Simulation summary

crystal & system & theory & remark & E$_{b}$ = [n E$_{adatom}$/slab − E$_{cluster}$/slab − (n − 1) E$_{slab}$]/n [eV] & ΔE for detaching one adatom to infinite separation on the surface [eV] & energy per metal atom referenced to the bulk phase of the metal [eV] & cohesive energy per atom of the adsorbed cluster, including its bonding to the surface, vs. free atoms (positive = bound) [eV] & binding energy relative to separate adsorbed clusters of 4 and 2 atoms (positive if bound) [eV] \\
\hline
a 6-atom Co cluster on TiN(111), with a full layer of O in the places of the next N & lowest form found, unreacted with the surface & RPBE & the same calculation in r2SCAN+rVV10 missed its lab check; an idealized termination & 0.47 & 0.68 & 1.81 & 2.55 & 1.84 \\